Simulation summary

r²SCAN ΔSCF on r²SCAN+rVV10 geometries gives a surface O atom (bonded to H and 2 Hf; donating an H bond to O; 0.5 Å below the adsorbate-free surface's top heavy atom) beside reacted acetic acid (split into C2H3O2 (on Hf) and H (on O)) on bare amorphous HfO2 (coverage 0.84 per nm²) (remark: its lab check passed, but had no case like this; one small patch, and a learned potential made the glass; other products may be lower) an O 1s BE (vs. E_vac of the adsorbate-free surface, one-point calibration to experiment) of 536.40 eV, an oxygen 1s core-electron binding energy shift (ΔCEBE) from the same level in the substrate of 0.80 eV, an initial-state part of BE(O 1s) − BE(substrate O 1s) of 0.01 eV and a final-state contribution to the O 1s core-level shift relative to the substrate peak of 0.79 eV. r²SCAN ΔSCF on r²SCAN+rVV10 geometries gives a surface O atom (bonded to H and 3 Cu; 0.3 Å below the adsorbate-free surface's top heavy atom) beside reacted hexafluoroacetylacetone (enol) (split into C5HF6O2 (on Cu) and H (on O)) on clean (111)-oriented Cu2O surface (adsorbed at a surface density of 0.81 × 10¹⁴ per cm²) (remark: its lab check passed, but had no case like this; another termination may be more stable; the surface is metastable, as it has a lower form; includes a rearrangement of the slab; other products may be lower) an O 1s BE (vs. E_vac of the adsorbate-free surface, one-point calibration to experiment) of 537.84 eV, an oxygen 1s core-electron binding energy shift (ΔCEBE) from the same level in the substrate of 2.10 eV, an initial-state part of BE(O 1s) − BE(substrate O 1s) of 0.96 eV and a final-state contribution to the O 1s core-level shift relative to the substrate peak of 1.14 eV. HSE06 ΔSCF on r²SCAN+rVV10 geometries gives a surface O atom (bonded to In, and to Sn of the adsorbate; accepting an H bond from O; 0.7 Å above the adsorbate-free surface's top heavy atom) beside the adsorbed product of the step O-Sn(NMe2)3* + H2O → O-Sn(NMe2)2(OH)* + HNMe2 (earlier: Sn(NMe2)4 binds at O-H and loses NMe2 as HNMe2) on hydroxylated bixbyite In2O3(111), with 3.4 bridging OH per nm² (coverage 0.56 per nm²) (remark: its lab check passed, but had no case like this; the product may have lower forms) an O 1s BE (vs. E_vac of the adsorbate-free surface, one-point calibration to experiment) of 533.65 eV and an oxygen 1s core-electron binding energy shift (ΔCEBE) from the same level in the substrate of -0.17 eV. PBEsol ΔSCF on r²SCAN+rVV10 geometries predicts that an O atom (in H5O3Si2; bonded to H and O; accepting an H bond from O, donating an H bond to O) of the adsorbed product of the step O-SiH2(SiH3)* + O3 → O-SiH(SiH3)(OOOH)* (earlier: Si3H8 binds at O-H and loses SiH3 as SiH4) on α-cristobalite SiO2(101) surface with 4.9 single silanol groups per nm² (adsorbed at a surface density of 0.61 × 10¹⁴ per cm²) (remark: its lab check passed, but had no case like this; the product may have lower forms; less sure, as electrons probably drifted into a level that the hole pulls down) has an O 1s BE (vs. E_vac of the adsorbate-free surface, one-point calibration to experiment) of 539.33 eV and an oxygen 1s core-electron binding energy shift (ΔCEBE) from the same level in the substrate of 1.39 eV.